First-principles data

Within r²SCAN, an In atom (neighbours O at 2.12, 2.16, 2.18 and 2.31 Å; nearest metal Ga at 3.01 Å; 2.99 Å from the defect) with the most spin in its sphere at an O vacancy holding one H (charge 0; as H on metal; the missing O was bonded to 3 In; nearest metals In at 2.3 Å, In at 2.3 Å, In at 3.0 Å, Zn at 3.2 Å and Ga at 3.2 Å) in low-density non-crystalline InGaZnO4 (mass density 4.75 g/cm³) (remark: a learned potential made the glass; this form is never the stable one in HSE06) is found to have a net s spin on the atom (in its PAW sphere) of 0.171 electrons, a net p spin on the atom (in its PAW sphere) of 0.078 electrons and a net d spin on the atom (in its PAW sphere) of 0.001 electrons.
An O atom (neighbours Ga at 1.78 Å (which has 3 O), Ga at 1.85 Å (4 O); H at 2.20 Å; 2.04 Å from the defect) at an O vacancy with one H 3.7 Å away (charge 0; as H on metal; the missing O was bonded to 3 Ga; the metals nearest to the vacant site are Ga at 1.5 Å, Zn at 2.1 Å, Ga at 2.6 Å, Ga at 3.1 Å and In at 4.0 Å) in amorphous oxide with a metal composition of In:Ga:Zn = 1:4:1 was studied in r²SCAN (remark: a learned potential made the glass; this form is never the stable one in HSE06), where its net s spin on the atom (in its PAW sphere) equals 0.003 electrons and its net p spin on the atom (in its PAW sphere) equals 0.089 electrons.
An H atom (neighbours Zn at 1.66 Å (which has 3 O), Ga at 1.83 Å (4 O); nearest O at 2.40 and 2.54 Å) at an O vacancy holding one H (charge 0; as H on metal; the missing O was bonded to 2 Ga and 2 Zn; nearest metals Zn at 1.9 Å, Ga at 2.0 Å, Zn at 2.4 Å, Ga at 2.4 Å and Zn at 3.4 Å) in amorphous gallium-zinc oxide (2:1 Ga:Zn) was studied in HSE06 on r²SCAN geometries (remark: a learned potential made the glass; it may ionize in a larger cell; this form is never the stable one in HSE06), where its net s spin on the atom (in its PAW sphere) equals 0.014 electrons.
An H atom (neighbours In at 1.77 Å (which has 4 O), In at 1.91 Å (5 O); nearest O at 2.34 and 2.67 Å) at an O vacancy with one H 3.4 Å away (charge 0; as H on metal; the missing O was bonded to 3 In and 1 Ga; the metals nearest to the vacant site are In at 1.6 Å, Ga at 2.2 Å, In at 2.3 Å, In at 3.3 Å and Ga at 3.6 Å) in amorphous In-Ga oxide (In:Ga = 1:1) was studied in LAK on r²SCAN geometries (remark: a learned potential made the glass; this form is never the stable one in HSE06), where its net s spin on the atom (in its PAW sphere) equals 0.003 electrons.
Within LAK on r²SCAN geometries, an H atom (neighbours Zn at 1.67 Å (which has 3 O), Zn at 1.68 Å (3 O); nearest O at 2.52 and 2.65 Å) at an O vacancy holding one H (charge 0; as H on metal; the missing O was bonded to 1 Ga and 3 Zn; nearest metals Zn at 1.7 Å, Zn at 2.0 Å, Ga at 2.2 Å, Zn at 2.7 Å and Zn at 3.0 Å) in amorphous Ga-Zn oxide (Ga:Zn = 1:1) (remark: a learned potential made the glass; it may ionize in a larger cell; this form is never the stable one in HSE06) is found to have a net s spin on the atom (in its PAW sphere) of 0.006 electrons.
An O atom (neighbours Zn at 1.94 Å (which has 4 O), Zn at 1.95 Å (3 O), Zn at 2.00 Å (4 O), Zn at 2.09 Å (5 O); 3.69 Å from the defect) at an O vacancy holding one H (charge 0; as H on metal; the missing O was bonded to 5 Zn; nearest metals Zn at 2.0 Å, Zn at 2.2 Å, Zn at 2.2 Å, Zn at 2.4 Å and Zn at 2.5 Å) in amorphous gallium-zinc oxide (1:5 Ga:Zn) was studied in HSE06 on r²SCAN geometries (remark: a learned potential made the glass; it may ionize in a larger cell; this form is never the stable one in HSE06), where its net s spin on the atom (in its PAW sphere) equals 0.008 electrons and its net p spin on the atom (in its PAW sphere) equals 0.049 electrons.
An In atom (neighbours O at 2.09, 2.11, 2.13, 2.21 and 2.32 Å; nearest metal In at 2.99 Å; 1.93 Å from the defect) at an O vacancy with one H 3.3 Å away (charge 0; as H on metal; the missing O was bonded to 2 In, 1 Ga and 1 Zn; the metals nearest to the vacant site are In at 1.9 Å, In at 2.0 Å, In at 2.6 Å, In at 2.8 Å and Ga at 3.4 Å) in amorphous oxide with a metal composition of In:Ga:Zn = 2:3:1 was studied in LAK on r²SCAN geometries (remark: a learned potential made the glass; this form is never the stable one in HSE06), where its net s spin on the atom (in its PAW sphere) equals 0.027 electrons, its net p spin on the atom (in its PAW sphere) equals 0.039 electrons and its net d spin on the atom (in its PAW sphere) equals 0.011 electrons.
An In atom (neighbours O at 2.12, 2.15, 2.16, 2.18 and 2.23 Å; nearest metal Zn at 3.01 Å; 4.53 Å from the defect) at an O vacancy holding one H (charge 0; as H on metal; the missing O was bonded to 1 In and 2 Zn; nearest metals Zn at 1.6 Å, In at 2.1 Å, Zn at 2.3 Å, In at 2.9 Å and Zn at 3.4 Å) in amorphous indium-zinc oxide (1:1 In:Zn) was studied in HSE06 on r²SCAN geometries (remark: a learned potential made the glass; this form is never the stable one in HSE06), where its net s spin on the atom (in its PAW sphere) equals 0.003 electrons, its net p spin on the atom (in its PAW sphere) equals 0.004 electrons and its net d spin on the atom (in its PAW sphere) equals 0.001 electrons.
Within HSE06 on r²SCAN geometries, an O atom (neighbours Ga at 1.93 Å (which has 4 O), Ga at 1.97 Å (4 O), In at 2.34 Å (5 O), In at 2.36 Å (6 O); 3.12 Å from the defect) at an O vacancy holding one H (charge 0; as H on metal; the missing O was bonded to 1 In, 1 Ga and 1 Zn; nearest metals Zn at 1.7 Å, Ga at 2.0 Å, In at 2.6 Å, Ga at 3.1 Å and Ga at 3.3 Å) in amorphous In-Ga-Zn oxide (In:Ga:Zn = 1:2:1) (remark: a learned potential made the glass; it may ionize in a larger cell; this form is never the stable one in HSE06) is found to have a net s spin on the atom (in its PAW sphere) of 0.006 electrons and a net p spin on the atom (in its PAW sphere) of 0.038 electrons.
Within LAK on r²SCAN geometries, a Ga atom (neighbours O at 1.87, 1.87 and 1.93 Å; H at 1.54 Å; nearest metal In at 2.93 Å; 1.54 Å from the defect) at an O vacancy holding one H (charge 0; as H on metal; the missing O was bonded to 2 In and 1 Ga; nearest metals In at 2.0 Å, Ga at 2.2 Å, Ga at 2.9 Å, In at 3.3 Å and In at 3.6 Å) in amorphous indium-gallium oxide (3:1 In:Ga) (remark: a learned potential made the glass; it may ionize in a larger cell; this form is never the stable one in HSE06) is found to have a net s spin on the atom (in its PAW sphere) of 0.009 electrons, a net p spin on the atom (in its PAW sphere) of 0.010 electrons and a net d spin on the atom (in its PAW sphere) of 0.002 electrons.
Within LAK on r²SCAN geometries, an In atom (neighbours O at 2.07, 2.13, 2.15, 2.18 and 2.22 Å; nearest metal In at 2.93 Å; 5.6 Å from the defect) at an O vacancy holding one H (charge 0; as H on metal; the missing O was bonded to 3 In; nearest metals In at 1.8 Å, In at 2.3 Å, In at 2.3 Å, Zn at 3.1 Å and In at 3.5 Å) in amorphous indium-zinc oxide (2:1 In:Zn) (remark: a learned potential made the glass; it may ionize in a larger cell; this form is never the stable one in HSE06) is found to have a net s spin on the atom (in its PAW sphere) of 0.001 electrons, a net p spin on the atom (in its PAW sphere) of 0.001 electrons and a net d spin on the atom (in its PAW sphere) of 0.000 electrons.
Within LAK on r²SCAN geometries, a Ga atom (neighbours O at 1.82 and 1.97 Å; H at 1.68 Å; nearest metal Zn at 2.76 Å; 1.68 Å from the defect) with the most spin in its sphere at an O vacancy holding one H (charge 0; as H on metal; the missing O was bonded to 1 In, 1 Ga and 1 Zn; nearest metals Ga at 2.1 Å, Zn at 2.2 Å, In at 2.5 Å, Zn at 3.0 Å and Zn at 3.5 Å) in amorphous oxide with a metal composition of In:Ga:Zn = 4:2:3 (remark: a learned potential made the glass; it may ionize in a larger cell; this form is never the stable one in HSE06) is found to have a net s spin on the atom (in its PAW sphere) of 0.149 electrons, a net p spin on the atom (in its PAW sphere) of 0.121 electrons and a net d spin on the atom (in its PAW sphere) of -0.003 electrons.